elementary step CHC* + * → CH* + C* on Rh(100) by harmonic transition-state theory on rev-vdW-DF2 (remark: this method missed its lab check on barriers) → decadic logarithm of the forward rate coefficient in s⁻¹ at 200 °C 1.2, decadic logarithm of the forward rate coefficient in s⁻¹ at 300 °C 3.2, decadic logarithm of the forward rate coefficient in s⁻¹ at 400 °C 4.6, lg(k_rev/s⁻¹) at 300 °C, site-normalised, unit coverages -4.4
copper (111) (clean starting surface, added fluorine coverage 6.1 nm⁻²), recoil ejection of F from the surface, 4.32 eV primary knock-on atom F in the topmost position, 3 F–Cu bonds to the slab, directed along the normal toward vacuum, 0.66 nm² cell, 0 K, one simulation by r2SCAN molecular dynamics → force on F at 8.32 fs (positive back toward the surface) 2.35 eV/Å, force on F at 18.15 fs (positive back toward the surface) 2.11 eV/Å, force on F at 28.29 fs (positive back toward the surface) 1.54 eV/Å, force on F at 43.67 fs (positive back toward the surface) 0.53 eV/Å, force on F at 62.07 fs (positive back toward the surface) 0.19 eV/Å
2H-aluminum nitride, Zr_Al, charge -1, spin 1, about C3v symmetry, nucleus: Al with 4 N at 1.86 to 1.93 Å, 2.84 Å from the atom with the most spin, mean of 3 alike by DD-PBE0 on HSE06 geometries → ²⁷Al CQ 1.49 MHz, net unpaired spin inside the atomic Voronoi polyhedron 0.071 electrons
gaseous c-C4F8O, name: octafluorotetrahydrofuran by G0W0@ωB97X-D3(BJ)//ωB97X-D3(BJ) (remark: not checked against measurements) → electron binding energy of occupied level 16, numbered downward from the highest with degenerate levels taken together 27.5 eV, electron binding energy of occupied level 17, numbered downward from the highest with degenerate levels taken together 34.9 eV, electron binding energy of occupied level 18, numbered downward from the highest with degenerate levels taken together 39.2 eV, electron binding energy of occupied level 20, numbered downward from the highest with degenerate levels taken together 40.3 eV, electron binding energy of occupied level 21, numbered downward from the highest with degenerate levels taken together 41.1 eV
hafnium nitride (Fm-3m, No. 225), K_Hf, rich limits from the elemental reference phases or the onset of spontaneous vacancy formation, neglecting secondary compound phases by optB86b-vdW on r2SCAN geometries (remark: not checked against measurements) → heat of solution of bulk potassium at the Hf-rich limit 3.52 eV, heat of solution of bulk potassium at the N-rich limit 1.86 eV
indium gallium oxide (amorphous, 3 In per 1 Ga), O atom (bonded to 2 In and 1 Ga; 2.87 Å from the defect) at an O vacancy holding two H (charge +2; as one H on metal and a hydroxyl; the missing O was bonded to 3 In and 1 Ga; nearest metals Ga at 2.0 Å, In at 2.1 Å, In at 2.2 Å, In at 2.4 Å and In at 3.6 Å) by r²SCAN (remark: not checked against measurements; a learned potential made the glass; without the cell's charged background, about 0.2 eV higher per unit of positive charge; with the core hole its sign may differ) → ΔEB(O 1s, initial state) with respect to the pristine-film O average 0.15 eV, initial-state contribution to the O 1s binding energy shift, referenced to the same atom with no defect present 0.03 eV
single In adatom on suspended single-layer 1H-MoS2 in which one vertical S pair is replaced by O, as adsorbed by r2SCAN+rVV10 → In Bader charge 0.81 e, nearest-neighbor In–O distance 2.28 angstrom
(111) surface of germanium with every outermost atom terminated by a single hydrogen atom, etch step (*Ge)GeH2(OH) + H2O(g) → *GeH + GeH2(OH)2(g) (H2O breaking the last Ge-Ge back bond), supercell cross-section 1.25 nm² by r2SCAN+rVV10 → length of the newly formed Ge–H bond in the product 1.54 angstrom
monoclinic ZrO2 (P21/c), Mn on Zr's site, charge +2, spin 1/2, about C1 symmetry, nucleus: O with 1 Mn at 1.84 Å and 2 Zr at 2.11 to 2.19 Å, 1.84 Å from the atom with the most spin by DD-PBE0 on HSE06 geometries (remark: the ground state is unsure; may be spin-contaminated) → isotropic hyperfine interaction with the oxygen-17 nucleus 2.54 MHz, ¹⁷O dipolar hyperfine coupling T (A∥ = a_iso + 2T) 13.9 MHz, eQV_zz/h at the ¹⁷O nucleus -4.54 MHz, net unpaired spin inside the atomic Voronoi polyhedron 0.025 electrons
bare (100) face of TiN, Cl atom (bonded to Ti of the surface; one of 2 alike) of the adsorbed product of the step TiCl3* → TiCl2* + Cl* (earlier: TiCl4 dissociates at its bond to Cl), adsorbed at a surface density of 0.86 × 10¹⁴ per cm² by r2SCAN on r2SCAN+rVV10 geometries (remark: the product may have lower forms) → Bader effective charge of chlorine in the ground state -0.66 e, Bader charge of Cl with the core hole (hole charge included) 0.00 e, number of electrons gained by the adsorbate on core-hole formation from Bader analysis, which overestimates the charge transfer 0.49
Al(C2H5)2(2,4-pentanedionato) on the Al-terminated (10-11) facet of Ni2Al3, acac: acetylacetonate by rev-vdW-DF2 → d_min(C–Al), adsorbate C to surface Al 2.14 angstrom, d_min(O–Al), adsorbate O to surface Al 1.88 angstrom, Al-C bond length of the adsorbed species 1.98 angstrom, longest C-C bond length in the adsorbate 1.54 angstrom, longest intra-adsorbate Al-O bond length 1.89 angstrom, longest intra-adsorbate C-O bond length 1.49 angstrom
4H-silicon carbide (P63mc, No. 186), Pt_Si, 4H polytype, Si(h) site, q = -1, S = 3/2, ~C_3v by DD-PBE0 on HSE06 geometries → total net spin on carbon atoms 1.53 electrons, total net spin on platinum atoms 1.02 electrons, total net spin on silicon atoms 0.45 electrons
wurtzite gallium nitride, Ag_Ga, charge +1, spin 3/2, about C3v symmetry, nucleus: Ga with 4 N at 1.94 to 1.95 Å, 3.23 Å from the atom with the most spin, mean of 3 alike by r2SCAN on HSE06 geometries (remark: the isotropic part lacks core polarization; in a test radical the isotropic part was over 25% off the all-electron value) → A_iso(⁶⁹Ga) -23.5 MHz, axial hyperfine coupling constant b of ⁶⁹Ga (with A∥ = a + 2b) 0.67 MHz
gas-phase dissociation BMe2(OCH2CF3) → BMe(OCH2CF3) + CH3 by CCSD(T)//ωB97X-D3(BJ) (remark: not checked against measurements) → bond dissociation energy at 0 K 4.41 eV
the reaction CH2N* → CH2* + N* on Al/Cu-terminated θ-CuAl2(101) by optB88-vdW//rev-vdW-DF2 (remark: not checked against measurements; the surface itself rearranges) → reaction energy for separately adsorbed reactants and products -0.47 eV
monoclinic hafnium oxide, Sn_Hf-Zr_Hf associate, charge -1, spin 1/2, about C1 symmetry, nucleus: Zr with 7 O at 2.02 to 2.27 Å, part of the defect, 3.87 Å from the atom with the most spin by r2SCAN on HSE06 geometries (remark: this charge is never the stable one; the isotropic part is numerically unsure by about 3 MHz; the isotropic part lacks core polarization; in a test radical the isotropic part was over 25% off the all-electron value) → ⁹¹Zr isotropic hyperfine coupling constant -0.24 MHz
the gas-phase protolysis WOFI3 + HI → WOI4 + HF by ωB97X-D3(BJ) → reacting W-F bond length in reactant 1 1.87 angstrom, Mayer bond order of the reacting W-F bond in the first reactant 0.98, first reactant's Hirshfeld charge on tungsten 0.60 e, internuclear distance of the reacting H–I bond in the second reactant 1.61 angstrom, Mayer bond order of the second reactant's reacting hydrogen–iodine bond 0.99
β-gallium oxide, vanadium at the Ga position, charge 0, spin 1, on the Ga site with 6 O at a mean 2.00 Å, about Cs symmetry, nucleus: Ga with 6 O at 1.94 to 2.08 Å, 3.05 Å from the atom with the most spin, mean of 2 alike by DD-PBE0 on HSE06 geometries → CQ(⁶⁹Ga) 9.40 MHz, net unpaired spin inside the atomic Voronoi polyhedron 0.005 electrons
rhodium aluminide (Pm-3m, No. 221), vacancy-mediated Ru diffusion, occupying the Rh lattice site, associated with a missing Rh atom by r²SCAN → QB(Ru, TS) from Bader charge analysis -1.74 e, Ru magnetic moment at the saddle point 0 Bohr magnetons, V_rel (saddle point) 1.7 Å^3, shortest Ru-Al interatomic distance at the saddle point 2.33 angstrom
reaction Ir(CH2CHCHCH2)(Cp)* + O* → Ir(CH2CHCHCH2)* + cyclo[CH(O)CHCHCHCH]* on Ir(100) by harmonic transition-state theory on RPBE//rev-vdW-DF2 (remark: the path may rise further; only an estimate, as no saddle converged) → log10 k_fwd (s⁻¹ per site, unit coverages) at 200 °C 8.6, log10 k_fwd (s⁻¹ per site, unit coverages) at 300 °C 9.2, log10 k_fwd (s⁻¹ per site, unit coverages) at 400 °C 9.7, lg(k_rev/s⁻¹) at 300 °C, site-normalised, unit coverages -12.8
rearranged form of amorphous InGaZnO4 with OH, then modified (OH replaced by Cl: 6.9 per nm²), recoil ejection of ZnCl from the surface, kick along the outward normal to the group ZnCl as a whole with ligands that it shared with its neighbours, which has 3 Zn-O, 1 Zn-Cl and 2 Cl-Zn bonds to the surface and whose Zn lies 1.70 Å below the highest atom, 1.16 nm² cell at 0 K by HSE06 on r2SCAN geometries (remark: not checked against measurements; a learned potential made the glass) → rigid separation energy of neutral ZnCl from the surface (no atoms relaxed) 8.50 eV
CH2CNH/NiSi(010) (Ni/Si-terminated, axis convention b < a < c) by rev-vdW-DF2 → d_min(C–Ni), adsorbate C to surface Ni 2.17 angstrom, d_min(C–Si), adsorbate C to surface Si 1.90 angstrom, d_min(N–Si), adsorbate N to surface Si 1.77 angstrom, C-H bond length of the adsorbed species 1.09 angstrom, length of the C–C bond in the adsorbed state 1.40 angstrom, C-N bond length of the adsorbed species 1.38 angstrom
indium gallium oxide (amorphous, 1 In per 2 Ga), O atom (bonded to 1 In and 2 Ga; 3.44 Å from the defect) at interstitial H (charge -1; as a hydroxyl; nearest metals Ga at 2.5 Å, Ga at 2.5 Å, Ga at 2.5 Å, Ga at 2.6 Å and In at 2.8 Å) by HSE06 on r2SCAN geometries (remark: such values missed their lab check; a learned potential made the glass; metals trap two of the electrons, and in HSE06 such forms are almost never as stable as charge +1; includes a lasting rearrangement of the glass) → ¹⁷O quadrupole coupling constant (C_Q) 5.18 MHz
γ-InSe (R3m) with Sn on 3.12% of the In sites (5.3×10²⁰ cm⁻³), bulk layered crystal, periodic array of neutral dopants, site beside 3 Se and 1 In (in its layer's upper half, along z), at the undoped r2SCAN+rVV10 lattice, site symmetry m, no spin-orbit coupling by r2SCAN on r2SCAN+rVV10 geometries (remark: not checked against measurements; another form is close in energy, and other methods may prefer it; its carriers are neither clearly free nor bound) → ΔE_VBM (doped minus undoped, host cores aligned) -0.022 eV, unfolded spectral weight of the valence band maximum 98 %, Sn character at the top of the valence band 0.6 %, valence-band-edge spin splitting ΔEv (minority − majority) 0.010 eV